DFT results

| compound | space group | case | method | remark | result |
|---|---|---|---|---|---|
| amorphous In-Ga-Zn-O (In:Ga:Zn = 2:1:2) | - | In atom (bonded to 5 O; 3.11 Å from the defect) at interstitial H (charge +1; as a hydroxyl; nearest metals Zn at 2.5 Å, In at 2.6 Å, In at 2.7 Å, Zn at 2.9 Å and In at 3.1 Å) | LAK on r2SCAN geometries | such values missed their lab check, which had only other elements; a learned potential made the glass | quadrupole coupling C_Q of ¹¹⁵In 154 MHz |
| amorphous gallium-zinc oxide (5:1 Ga:Zn) | - | O atom (bonded to 3 Ga; 2.71 Å from the defect) at interstitial H (charge -1; as H on metal; nearest metals Ga at 1.6 Å, Ga at 2.7 Å, Ga at 3.2 Å, Ga at 3.2 Å and Zn at 3.4 Å) | DFT (r2SCAN) | not checked against measurements; a learned potential made the glass; usually not the lowest form at this charge; includes a lasting rearrangement of the glass; without the cell's charged background, about 0.2 eV higher per unit of positive charge; with the core hole its sign may differ | initial-state O 1s binding-energy shift (relative to its element's mean in the defect-free film) -0.80 eV; initial-state O 1s binding-energy shift (relative to the same atom without the defect) -0.45 eV |
| α-Al$_{2}$O$_{3}$ | - | complex of a carbon-on-aluminum substitution and a magnesium-on-aluminum substitution, charge +1, spin 1/2, about C1 symmetry, nucleus: O with 4 Al at 1.87 to 2.02 Å, 2.49 Å from the atom with the most spin | PBEsol on HSE06 geometries | - | isotropic ¹⁷O hyperfine coupling a -12.5 MHz; axial ¹⁷O hyperfine coupling b (A∥ = a + 2b) -24.2 MHz; quadrupole coupling eQVzz/h of ¹⁷O 0.82 MHz; net spin on the atom (in its Voronoi cell) 0.148 electrons |
| reaction HI* → H* + I* on Rh(111) precovered with 1.9 acac per nm² | - | 1.57 nm² cell, acac: acetylacetonate | r2SCAN+rVV10//rev-vdW-DF2 | not checked against measurements; the slab's lower magnetic state isn't used | reaction energy (each species adsorbed separately) -2.24 eV |
| monoclinic Ga$_{2}$O$_{3}$ | - | complex of a titanium-on-gallium substitution and an oxygen interstitial, charge 0, spin 1/2, on the Ga site with 6 O at a mean 2.00 Å, about C1 symmetry, nucleus: Ga with 4 O at 1.83 to 1.90 Å, 2.38 Å from the atom with the most spin | DD-PBE0 on HSE06 geometries | this charge is never the stable one | quadrupole coupling eQVzz/h of ⁶⁹Ga 25.0 MHz; net spin on the atom (in its Voronoi cell) -0.005 electrons |
| a-SiO$_{2}$ (4.1 OH/nm²) | - | band of the O-H stretch of hydrogen-bonded OH bonded to Hf and Si (one mode per cell) at the reacting site before the step O-H* + O-HfI3* → (O)2HfI2* + HI (earlier: HfI4 binds at O-H and loses I as HI), cell area 1.5 nm² | DFT-PBEsol | such values missed their lab check in r2SCAN+rVV10; one small patch, and a learned potential made the glass | harmonic wavenumber 3275 cm-1 |
| rutile GeO2 | P42/mnm | Os on Ge's site, charge +1, spin 3/2, about D2h symmetry, nucleus: O with 3 Ge at 1.88 to 1.91 Å, 3.45 Å from the atom with the most spin, mean of 4 alike | hybrid DFT (HSE06) | the ground state is unsure | net p spin on the atom (in its PAW sphere) 0.009 electrons |
| Co(0001) (clean surface) | - | W atom (in F5W; bonded to 5 F, and to Co of the surface) of the adsorbed product of the step WF6 → WF5* + F*, 1.19 nm⁻² coverage | PBEsol ΔSCF on r2SCAN+rVV10 geometries | not checked against measurements; the product may have lower forms; about the mean of a spin-split line; less sure for a transition metal in a compound | core-level W 4f7/2 binding-energy shift (relative to W bonded to 6 F in gaseous WF6, after adding the adsorbate-free surface's work function) -6.42 eV |
| gas-phase insertion Si(CH3)3(N(CH3)2) + SiHCl → CH3N(CH3)Si(CH3)2SiHClCH3 | - | - | ωB97M-V//ωB97X-D3(BJ) | - | reaction enthalpy at 298 K -177.8 kJ/mol; Gibbs energy of reaction at 100 °C and 1 bar -114.2 kJ/mol; Gibbs energy of reaction at 200 °C and 1 bar -96.5 kJ/mol; Gibbs energy of reaction at 300 °C and 1 bar -78.9 kJ/mol; Gibbs energy of reaction at 400 °C and 1 bar -61.3 kJ/mol |
| Ru substituting for Co at the Σ5 (310)[001] symmetric tilt grain boundary in fluorite CoSi2 | - | one solute atom per 0.89 nm² | DFT-PBEsol | not checked against measurements; the fracture surfaces are metastable | Rice-Wang change in the work of separation per solute atom (negative if embrittling) (solute left where the cleavage finds it) 0.16 eV |
| H interstitial in amorphous In-Ga-Zn-O (In:Ga:Zn = 2:1:1) | - | 171-atom supercell, sample 8 | HISS + transition-state theory with r2SCAN prefactors | a learned potential made the glass; the activation energy is too high, to judge by measurements | log10 of the diffusivity's Arrhenius prefactor in cm²/s (charge +1, 100 to 400 °C) -1.8 |
| HfI$_{4}$···CH$_{3}$SH precursor complex on the gas-phase protolysis pathway to Hf(CH$_{3}$S)I$_{3}$ + HI | - | 2S+1 = 1 | ωB97X-D3(BJ) | - | Hf-I distance (bond that the reaction breaks) 2.68 Å; Hf-I Mayer bond order (bond that the reaction breaks) 1.13; H-S distance (bond that the reaction breaks) 1.34 Å; H-S Mayer bond order (bond that the reaction breaks) 0.94; Hf-S distance (bond that the reaction forms) 2.74 Å; Hf-S Mayer bond order (bond that the reaction forms) 0.47 |
| titanium silicide (TiSi) | Pnma, no. 62 | osmium-on-silicon substitution | PBEsol on r2SCAN geometries | not checked against measurements | solution energy (against bulk Os and bulk Si) 2.03 eV |
| oxygen atom transfer between Pt(CH$_{3}$)$_{2}$(CO) and N$_{2}$O to give PtO(CH$_{3}$)$_{2}$(CO) and N$_{2}$ in the gas phase | - | - | PBE0-D3(BJ)//ωB97X-D3(BJ) | the same calculation in ωB97M-V missed its lab check on transition metals' reaction enthalpies | reaction enthalpy at 298 K -28.3 kJ/mol |
| the gas-phase ligand exchange RhCl3 + SiH3N(CH3)2 → Rh(N(CH3)2)Cl2 + SiH3Cl | - | - | transition-state theory with Eckart tunneling on PW6B95-D3(BJ)//ωB97X-D3(BJ) | not checked against measurements; in ωB97M-V at 300 °C it's limited by collisions, so only an upper bound; a ground state's spin is unsure; part of the path wasn't followed, so the barrier may be higher; needs a change of spin, so may be far slower; overstated, as the saddle lies below the reactants | log10 of the rate constant in cm³ molecule⁻¹ s⁻¹ (100 °C, singlet path, high-pressure limit) -9.5; log10 of the rate constant in cm³ molecule⁻¹ s⁻¹ (200 °C, singlet path, high-pressure limit) -9.5; log10 of the rate constant in cm³ molecule⁻¹ s⁻¹ (300 °C, singlet path, high-pressure limit) -9.4; log10 of the rate constant in cm³ molecule⁻¹ s⁻¹ (400 °C, singlet path, high-pressure limit) -9.4 |
| ordered Mg$_{0.125}$Zn$_{0.875}$Se | F$\bar{4}$3m, no. 216 | nitrogen interstitial, ordered phase of the alloy | DD-RSH-CAM | a lower state may be missing; this method missed its lab check | highest stable charge 1 e; lowest stable charge -1 e |
| Si(100)-(2×1), with one H on each dimer atom | - | reaction Si-H* + FeCp2 → Si-Fe(C5H5)* + CpH (ligand exchange on a hydrogen-ended surface), 1.18 nm² cell | HSE06-D3(BJ)//r2SCAN+rVV10 | not checked against measurements; its electronic state is in doubt | reaction energy (from the separated reactants to the separated products) 1.37 eV; desorption energy of the gaseous product -0.01 eV |
| AlAs (F-43m) with Ge on 1.56% of the Al sites (3.4×10²⁰ cm⁻³) | - | periodic array of neutral dopants, at the undoped r2SCAN lattice, no spin-orbit coupling | DFT (r2SCAN) | not checked against measurements | band velocity relative to the undoped band's (corrected for the array's band folding, conduction band, at the level that one electron per dopant would reach) 0.99; spectral weight kept by the unfolded band (conduction band, at the level that one electron per dopant would reach) 87 %; share of the band on Ge (conduction band, at the level that one electron per dopant would reach) 6.7 %; share of the band on the replaced atom before doping (conduction band, at the level that one electron per dopant would reach) 0.9 % |
| cubic Y2O3 | Ia-3 | Cu on Y's site, charge -1, spin 1/2, on the Y site with 6 O at a mean 2.28 Å, about C1 symmetry, nucleus: O with 1 Cu at 2.13 Å and 3 Y at 2.24 to 2.34 Å, 2.13 Å from the atom with the most spin | hybrid DFT (HSE06) | - | principal ¹⁷O hyperfine value (smallest in size) -20.3 MHz; principal ¹⁷O hyperfine value (middle in size) -20.5 MHz; principal ¹⁷O hyperfine value (largest in size) -60.6 MHz; core-polarization part of the isotropic ¹⁷O hyperfine coupling 10.7 MHz |
| Nb2N | P-31m | C trapped at a vacancy of Nb, C next to 5 Nb and 2 N, including the vacancy's formation, C taken from CH4 with release of H2, removed Nb referred to the pure element | RPBE on rescaled r2SCAN geometries | not checked against measurements; a site further from the vacancy may bind it more | solution energy (without zero-point energy) 3.68 eV; solution energy (with zero-point energy from r2SCAN) 3.14 eV |
| Ru(0001), with a quarter layer of O in hcp hollows (2×2) | - | N atom (bonded to 2 C and Si) of intact adsorbed SiH3(NEt2), coverage 0.99 per nm² | RPBE ΔSCF on r2SCAN+rVV10 geometries | not checked against measurements; at best metastable, as a reacted form is lower; the hole is probably overscreened in this small cell | core-level N 1s binding-energy shift (relative to N bonded to 2 C and Si in gaseous SiH3(NEt2), after adding the adsorbate-free surface's work function) -0.69 eV |
| the gas-phase protolysis SiH3N(CH3)2 + H2O2 → SiH3OOH + HN(CH3)2 | - | - | ωB97M-V//ωB97X-D3(BJ) | this method missed its lab check on activation energies | activation enthalpy at 298 K (from separated reactants, singlet path) 40.5 kJ/mol |
| Zr(cyclo[C(CH2)CHCHCHCH])(CH3O)(MeCp)(CH3) adsorbed on Al-terminated D023-ZrAl3(110) | - | - | optB88-vdW//rev-vdW-DF2 | the same calculation in rev-vdW-DF2 missed its lab check | formation energy (against Zr(s), CH4(g), H2O(g) and H2(g)) 9.70 eV |
| amorphous gallium-zinc oxide (1:1 Ga:Zn) | - | O atom (of a hydroxyl; neighbours Zn at 1.91 Å (which has 4 O), Zn at 1.99 Å (4 O), Ga at 2.35 Å (5 O); H at 0.993 Å; 0.99 Å from the defect) at interstitial H (charge +1; as a hydroxyl; nearest metals Zn at 2.2 Å, Zn at 2.5 Å, Ga at 2.7 Å, Zn at 2.7 Å and Ga at 2.8 Å) | r2SCAN with a full core hole | such values missed their lab check; a learned potential made the glass; includes a lasting rearrangement of the glass | shift of the onset of the O K-edge absorption (relative to the same atom without the defect) 1.53 eV; shift of the centroid of the O K-edge absorption (relative to the same atom without the defect) 0.63 eV |
| intermetallic Al$_{3}$Ir | P6$_{3}$/mmc, no. 194 | freestanding (11$\bar{2}$0) thin film (t = 1.49 nm), 7-layer slab | DFT (r2SCAN) | not checked against measurements | excess energy over the bulk crystal (0 K) 0.170 eV/atom; excess energy per nominal surface area (0 K) 1.33 J/m² |
| zinc telluride (ZnTe) | F$\bar{4}$3m, no. 216 | iron interstitial, μ$_{i}$ = μ$_{i}$(pure element) for every species | hybrid DFT (HSE06) | a lower state may be missing; the guest may have taken a host atom's site; a hybrid suits this metal reservoir poorly; not checked against measurements | formation energy with Fermi level at valence band top (charge 0) 2.52 eV; formation energy with Fermi level at valence band top (charge -1) 4.53 eV |
| adsorbed Si$_{3}$H$_{8}$ on Si-terminated Mo$_{3}$Si(110) carrying 5.9 pre-adsorbed I per nm² | - | surface cell area 1.35 nm² | rev-vdW-DF2 | a rough estimate, and no saddle | energy to press the molecule through the layer, relative to the gas 0.75 eV |
| amorphous In-Ga-Zn-O (In:Ga:Zn = 1:3:6) | - | O atom (bonded to 1 Ga and 3 Zn; 3.88 Å from the defect) at an O vacancy holding one H (charge +1; as H on metal; the missing O was bonded to 4 Zn; nearest metals Zn at 1.8 Å, Zn at 2.1 Å, Zn at 2.7 Å, Zn at 2.8 Å and Ga at 3.5 Å) | DFT (r2SCAN) | not checked against measurements; a learned potential made the glass; without the cell's charged background, about 0.2 eV higher per unit of positive charge; with the core hole its sign may differ | initial-state O 1s binding-energy shift (relative to its element's mean in the defect-free film) 0.41 eV; initial-state O 1s binding-energy shift (relative to the same atom without the defect) 0.02 eV |
| an SnS-type monolayer of SiSe | - | relaxed from a polar start | HSE06 on r2SCAN+rVV10 geometries | not checked against measurements; another form is lower than the polar one | in-plane 2D polarization 597 pC/m; effective charge of a metal atom over its polar displacement 4.3 e |
| hydroxylated m-HfO$_{2}$($\bar{1}$11) (2.3 terminal OH and 2.3 μ-OH per nm²) | - | band of the bend of OH bonded to two Hf (the 3rd highest in wavenumber of 4 such; one mode per cell) at the reacting site after the step O-H* + SiH3(NSi2H6) → O-SiH3* + disilazane, cell area 1.3 nm² | r2SCAN+rVV10 | not checked against measurements; the product may have lower forms | infrared intensity (per cell, field normal to the surface) 12 km/mol |
| Hf(CH$_{3}$O)* → Hf* + CH$_{3}$O* on the Hf/N-terminated HfN(100) surface | - | - | optB88-vdW//rev-vdW-DF2 | the same calculation in rev-vdW-DF2 missed its lab check | activation barrier from the adsorbed reactant 1.30 eV |
| wurtzite AlN | P63mc | Ga on Al's site next to a vacancy of N, net spin 1 μB at charge +2 and 0 μB at charge +1 | HISS | such values missed their lab check | vertical emission energy if radiative (electron capture at charge +2) 3.95 eV; vertical photoionization energy (electron release from charge +1) 6.42 eV; vertical emission energy if radiative (hole capture at charge +1) 0.20 eV; vertical photoionization energy (hole release from charge +2) 2.67 eV |